Calculated properties

crystal; case; method; remark; result
bare Rh(111); C atom (bonded to H and 2 C, and to Rh of the surface) of intact adsorbed hexafluoroacetylacetone (enol), coverage 1.01 per nm²; RPBE ΔSCF on r2SCAN+rVV10 geometries; not checked against measurements; core-level C 1s binding-energy shift (relative to C bonded to H and 2 C in gaseous Hhfac, after adding the adsorbate-free surface's work function) -2.24 eV
silicon (100) surface (2×1) whose dimers each carry one hydrogen atom and one OH group, with all the groups on the same side of the row; "C atom (in C5H9N2, which has no bond to the surface; bonded to 3 H and N; C-N 1.45 Å) of reacted 1,3-dimethylimidazol-2-ylidene (turned into C5H9N2 (with H from the slab, with no bond to the surface)), coverage 0.85 per nm²"; HSE06 ΔSCF on r2SCAN+rVV10 geometries; "not checked against measurements; other products may be lower"; core-level C 1s binding-energy shift (relative to C bonded to 3 H and N in gaseous IMe) 0.49 eV